Calculations on an isolated Fe adatom on the bare GaN(10$\bar{1}$0) surface with transition-state theory on PBEsol with r²SCAN+rVV10's prefactor (remark: the same calculation in r2SCAN+rVV10 missed its lab check on barriers; the adatom is metastable, as it's lower once it enters or rearranges the surface) yield a surface-diffusion hop rate per path, second-lowest-barrier direction, 25 °C of 6.8e-11 s⁻¹, a surface-diffusion hop rate per path, second-lowest-barrier direction, 100 °C of 2.8e-06 s⁻¹, a surface-diffusion hop rate per path, second-lowest-barrier direction, 250 °C of 0.50 s⁻¹ and a surface-diffusion hop rate per path, second-lowest-barrier direction, 400 °C of 420 s⁻¹.

With harmonic transition-state theory on optB88-vdW//rev-vdW-DF2, we obtain for the decomposition of HCN* to CN* + H* on the Al/Co termination of CoAl(110) in the presence of preadsorbed aluminum (14.3 atoms/nm²) (0.91 nm² of surface per periodic cell) (remark: the same calculation in rev-vdW-DF2 missed its lab check on clean surfaces' barriers) a base-10 logarithm of the forward reaction rate constant in s⁻¹ at 200 °C of -1.0, a base-10 logarithm of the forward reaction rate constant in s⁻¹ at 300 °C of 1.7, a base-10 logarithm of the forward reaction rate constant in s⁻¹ at 400 °C of 3.5, a base-10 logarithm of the per-site reverse rate constant in s⁻¹ at 300 °C and unit coverages of -0.9 and a log10 of the fraction of gas-phase collisions with the surface that lead to reaction at 300 °C of -0.4.

Calculations on a 4-atom Sn cluster on bare Ge(100), with buckled dimers (p(2×2)) (lowest heaped or upright form) with r²SCAN+rVV10 yield a d$_{min}$(Sn-Sn) in the cluster of 2.73 Å, a closest contact with a surface Ge atom of 2.66 Å, a cluster charge by Bader (QTAIM) partitioning of 0.47 e, a total Hirshfeld spin moment of the cluster of 0.0 Bohr magnetons and a cluster–support adhesion energy, E$_{adh}$ (gas-phase cluster fixed in the adsorbed geometry as reference, positive for binding) of 5.15 eV.

Calculations on the etch step (*Si)2(*SiH)Si• + CH3F(g) → (*Si)2(*SiH)SiF + CH3(g) (the dangling bond taking F from CH3F) on H-Si(100) surface (2×1, 1 H on each dimer atom) (computational cell spanning 1.18 nm² in the surface plane) with r²SCAN+rVV10 yield a ZPE correction to the activation energy from the adsorbed state of -0.08 eV, a zero-point correction to the barrier measured from the separated reactants of -0.05 eV, a change in zero-point energy upon adsorption, before reaction of 0.02 eV and a ΔZPE of reaction (isolated reactants to isolated products) of -0.18 eV.

Calculations on Co(CO)$_{3}$(NO)* → Co(CO)$_{2}$(NO)* + CO* on Co(0001) with harmonic transition-state theory on rev-vdW-DF2 (remark: this method missed its lab check on barriers; a ligand is bound by another atom than usual; the barrier may be far too high, as the top wasn't joined to the reactant; it probably has a faster way to split; no saddle, as the path falls straight to the products) yield a base-10 logarithm of the forward reaction rate constant in s⁻¹ at 200 °C of 10.0, a base-10 logarithm of the forward reaction rate constant in s⁻¹ at 300 °C of 10.4 and a base-10 logarithm of the per-site reverse rate constant in s⁻¹ at 300 °C and unit coverages of 7.7.

Calculations on cleavage of the Zr–O bond of Zr(OSiH$_{3}$)$_{2}$(OH)–OSiH$_{3}$, a molecular model of zirconium silicate, by H$_{2}$O$_{2}$ in aqueous solution with retention of the O–O linkage (with 3 extra explicit water molecules and 1 M etchant, route where the new group first attaches to the metal) with ωB97M-V/SMD//B3LYP-D4 (remark: this method missed its lab check; the metal has fewer neighbors than in many solids, so may react far more easily than its film; the metal may hold too few waters; ωB97M-V's barriers on metals are below measured ones; forms with a further bridge, which can be much lower, were left out) yield an activation free energy at 25 °C (largest rise from the reactants or any earlier minimum) of 36.7 kJ/mol and a lg(k/s⁻¹) per bond from Eyring theory at 25 °C and c(etchant) = 1 mol/L of 6.4.

With r²SCAN on HSE06 geometries, we obtain for Cl on C's site next to Ti on Si's site in 4H-SiC (P63mc) (4H polytype, charge +1, spin 1, on the quasi-cubic site of C and the quasi-cubic site of Si, about Cs symmetry, nucleus: C with 4 Si at 1.87 to 1.89 Å, 5.98 Å from the atom with the most spin) (remark: the ground state is unsure) an integrated spin magnetization in the atom's Voronoi volume of 0.027 electrons.

Calculations on the etch step HCl(g) → Cl (on 1 Ti) + H (on 1 O), with the surface's Ti-O parted (HCl splitting its H-Cl bond, starting over Ti and O) on bare anatase TiO2(001) (1.28 nm² cell) with r²SCAN+rVV10 (remark: not checked against measurements; other bonds change too; the surface is metastable, as it has a lower form) yield a reaction energy of the same dissociation from separated reactants to the lowest-energy product found (bonding may differ from the equation) of -2.29 eV.

With HSE06, we obtain for N on O's site next to interstitial H in β-Ga2O3 (C2/m) (on the O site with 3 Ga neighbours at a mean 1.87 Å, net spin 1 μB at charge +1 and 0 μB at charge 0, in a metastable form at charge 0) (remark: one charge is never the lowest (negative U); the host also self-traps holes; such energies were too low in their lab check) a vertical photoluminescence energy for hole capture at charge 0 of 1.52 eV and a vertical photoionization energy for hole emission from charge state +1 of 3.73 eV.

Calculations on Li on C's site in C (Fd-3m) (charge 0, spin 3/2, about C3v symmetry, nucleus: C with 4 C at 1.53 to 1.55 Å, 5.3 Å from the atom with the most spin, mean of 3 alike) with HSE06 yield an isotropic HFCC for ¹³C of 8.25 MHz, an axial component b of the carbon-13 hyperfine tensor (A∥ = a + 2b) of 1.63 MHz, an integrated spin magnetization in the atom's Voronoi volume of 0.034 electrons, a net s-electron spin within the atom's projector augmented-wave sphere of 0.004 electrons and a N$_{p}$↑ − N$_{p}$↓ in the atom's PAW sphere of 0.023 electrons.

Calculations on Mg on Ge's site in α-quartz GeO2 (P3121) (charge +2, spin 2, about C1 symmetry, nucleus: O with 1 Ge at 1.82 Å and 1 Mg at 2.13 Å, 3.07 Å from the atom with the most spin, mean of 3 alike) with r²SCAN on HSE06 geometries (remark: a lower, rearranged state exists; the ground state is unsure) yield a C$_{Q}$(¹⁷O) of -13.3 MHz and an integrated spin magnetization in the atom's Voronoi volume of 0.872 electrons.

Calculations on bond scission in Ni(CO)$_{4}$* to give Ni(CO)$_{3}$* and CO* on Si-terminated NiSi$_{2}$(111) with a pre-existing H adlayer of 5.2 atoms per nm² (1.15 nm² of surface per periodic cell) with RPBE//rev-vdW-DF2 yield a ΔE$_{TS}$ relative to the clean surface (gas-phase reference for both) of -0.03 eV.

With GGA-PBEsol, we obtain for grain-boundary diffusion of Al along the (10$\bar{1}$2)[1$\bar{2}$10] symmetric tilt boundary of hcp Ru (remark: the same calculation in r2SCAN missed its lab check; may depend on the cell's width) an energy barrier for Al interstitial or interstitialcy migration along [10$\bar{1}$$\bar{1}$] of 1.67 eV.

Calculations on the gas-phase formation of PtBrF$_{5}$ and HF from PtF$_{6}$ and HBr by protonolysis with transition-state theory with Eckart tunneling on r²SCAN-D4//ωB97X-D3(BJ) (remark: the same calculation in ωB97M-V missed its lab check on rates; in ωB97M-V at 300 °C it's limited by collisions, so only an upper bound; overstated, as the saddle lies below the reactants; strong spin-orbit coupling is left out) yield a log₁₀[k$_{∞}$(100 °C)/(cm³ molec⁻¹ s⁻¹)] of -10.3, a log₁₀[k$_{∞}$(200 °C)/(cm³ molec⁻¹ s⁻¹)] of -10.5, a log₁₀[k$_{∞}$(300 °C)/(cm³ molec⁻¹ s⁻¹)] of -10.5 and a log₁₀[k$_{∞}$(400 °C)/(cm³ molec⁻¹ s⁻¹)] of -10.5.

Calculations on the etch step (*O)2Si(OH)2 + H2O(g) → (*O)Si(OH)3 + *OH (H2O breaking the Si-O back bond; once the site has reacted with 1 H2O) on a-SiO$_{2}$ with a free-OH surface coverage of 1.4 groups/nm² (reacting Si initially has O nearest neighbors at 1.61, 1.62, 1.63 and 1.63 Å and loses its bond to the one at 1.63 Å, 1.45 nm² cell) with transition-state theory on HSE06-D3(BJ)//r²SCAN+rVV10 with a ωB97M-V cluster correction (remark: r2SCAN+rVV10 missed its lab check on barriers; a higher saddle may lie on the way; one patch of a glass that a learned potential made; one site of one small amorphous model; the surface is metastable, as it has a lower form) yield a log10 of the reaction rate per free site in s⁻¹ from the gas phase at 1 Torr and 25 °C of -13.7, a log10 of the reaction rate per free site in s⁻¹ from the gas phase at 1 Torr and 250 °C of -7.2, a log10 of the reaction rate per free site in s⁻¹ from the gas phase at 1 Torr and 600 °C of -3.7, a log10 of the rate constant in s⁻¹ for reaction from the adsorbed state at 25 °C of -11.7, a log10 of the rate constant in s⁻¹ for reaction from the adsorbed state at 250 °C of -1.5 and a log10 of the rate constant in s⁻¹ for reaction from the adsorbed state at 600 °C of 3.9.

Calculations on a C atom (bonded to 3 H and C; one of 6 alike) of intact adsorbed W(NtBu)2(NMe2)2 on bare NiSi(010), in the setting Pnma, whose b is the shortest axis (coverage 0.44 per nm²) with PBEsol ΔSCF on r²SCAN+rVV10 geometries (remark: its lab check passed, but had no case like this; the thin slab distorts; the surface is metastable, as it has a lower form; partly dissociated, with a bond stretched by over 18%; a charge-transfer final state, so the main line may lie higher) yield an E$_{B}$(C 1s) (E$_{F}$ = 0, calibrated to one experimental line) of 285.12 eV.

With r²SCAN, we obtain for antipolar Pbca-Hf$_{0.5}$Zr$_{0.5}$O$_{2}$ with 3.12% of the host cations replaced by strontium and 1.56% of the oxygen sites left vacant to compensate (in-plane lattice fixed to the polar phase's (111) plane at -2% biaxial strain, most stable orientation of this phase, one Zr$_{16}$Hf$_{15}$SrO$_{63}$ special quasirandom structure) (remark: not checked against measurements) a minimum pseudocubic lattice parameter of 5.005 Å, an intermediate-length cell edge in the pseudocubic setting of 5.076 Å and a longest edge of the pseudocubic cell of 5.227 Å.

With HSE06, we obtain for a nitrogen dopant on an oxygen site in ZrSiO$_{4}$ (I4$_{1}$/amd, no. 141) (spin state with total moment 0 μB for defect charge +1 and 1 μB for defect charge 0) (remark: one charge is never the lowest (negative U); the same atoms are lower as another defect; a lower electronic state was found; one vibration describes it poorly; such values missed their lab check) a Huang–Rhys factor S for relaxation in charge state +1 from the geometry of charge state 0 of 26, an energy of the effective phonon mode at charge +1, 1D configuration coordinate for the +1/0 transition of 79 meV, a Huang–Rhys factor S for relaxation in charge state 0 from the geometry of charge state +1 of 120 and an energy of the effective phonon mode at charge 0, 1D configuration coordinate for the +1/0 transition of 38 meV.

Calculations on a Zn atom (bonded to 4 O; 2.92 Å from the defect) at an O vacancy with one H 4.0 Å away (charge -1; as H on metal; the missing O was bonded to 2 Ga and 2 Zn; the metals nearest to the vacant site are Ga at 1.3 Å, Zn at 1.8 Å, Zn at 2.1 Å, Zn at 3.2 Å and Zn at 3.4 Å) in amorphous Ga-Zn oxide (Ga:Zn = 1:1) with r²SCAN (remark: not checked against measurements; a learned potential made the glass; metals trap two of the electrons; without the cell's charged background, about 0.2 eV higher per unit of positive charge; with the core hole its sign may differ) yield an initial-state Zn 1s binding energy relative to the average for zinc in the defect-free film of 0.17 eV and an initial-state Zn 1s core-level binding energy shift relative to the same atom in the defect-free structure of -0.23 eV.

With ωB97M-V//ωB97X-D3(BJ), we obtain for the gas-phase formation of BBr$_{2}$PH$_{2}$ and HBr from BBr$_{3}$ and PH$_{3}$ by protonolysis a ratio of the Eckart tunneling-corrected to the uncorrected rate constant for the highest TS at 100 °C of 2, a ratio of the Eckart tunneling-corrected to the uncorrected rate constant for the highest TS at 200 °C of 1.5, a ratio of the Eckart tunneling-corrected to the uncorrected rate constant for the highest TS at 300 °C of 1.3 and a ratio of the Eckart tunneling-corrected to the uncorrected rate constant for the highest TS at 400 °C of 1.2.

Calculations on the reaction Ni(acac)2* → Ni(acac)* + acac* on Al-terminated Ni2Al3(10-11) (acac: acetylacetonate) with r²SCAN+rVV10//rev-vdW-DF2 (remark: this method puts whole depositions too far uphill) yield a ΔE$_{r}$ (each adsorbed species calculated separately) of -1.44 eV.

Calculations on P at the coincidence interface of Ru(0001) with N-terminated WC-type TaN(0001) (one solute atom per 1.01 nm², matched at 16:13 surface cells, rotated by 13.9°, TaN strained by 2.2% and 2.2%) with r²SCAN (remark: this method missed its lab check; an idealized interface, with no sites tried inside the TaN; the fracture surfaces are metastable) yield a Rice-Wang ΔW$_{sep}$ per solute, solute retained on the cleaved Ru surface (< 0 embrittling) of -1.66 eV and a change in work of separation per unit area (solute on the Ru fracture surface) of -0.26 J m-2.

Calculations on a C dangling bond (backed by three C, a C on a Si site of the top layer) with added SH near the interface of SiO2 on the polar faces of 4H-SiC (model 4) (distance from interface 1 1.1 Å, within 4H-SiC, (0001) Si-face in contact with SiO$_{2}$) with r²SCAN (remark: one site in one model; shallow levels aren't counted; a lower structure may be missing; its depth differs with its charge) yield a charge state of lowest formation energy for E$_{F}$ from E$_{v}$ to E$_{c}$ of 4H-SiC of 0.00 e.

With LAK on r²SCAN geometries, we obtain for a Zn atom (bonded to 4 O at 1.93 to 2.01 Å) in amorphous InGaZnO_x (In/Ga/Zn molar ratio 5/1/6) (quenched structure 7, no defects) (remark: such values missed their lab check; a learned potential made the glass) a C_Q(⁶⁷Zn) of -10.5 MHz.